Simulation summary

binary-encounter-Bethe (BEB) theory on G0W0 levels//ωB97X-D3(BJ) run on gaseous Ir(Me-amd)(C2H4)2, name: (N,N'-dimethylacetamidinato)bis(ethylene)iridium (remark: not checked against measurements) finished: rate coefficient for ionization by electron impact (Maxwell–Boltzmann distribution, k_BT_e = 2 eV) = 2.4e-15 m³/s, rate coefficient for ionization by electron impact (Maxwell–Boltzmann distribution, k_BT_e = 3 eV) = 1.4e-14 m³/s, rate coefficient for ionization by electron impact (Maxwell–Boltzmann distribution, k_BT_e = 5 eV) = 6.7e-14 m³/s, rate coefficient for ionization by electron impact (Maxwell–Boltzmann distribution, k_BT_e = 10 eV) = 2.9e-13 m³/s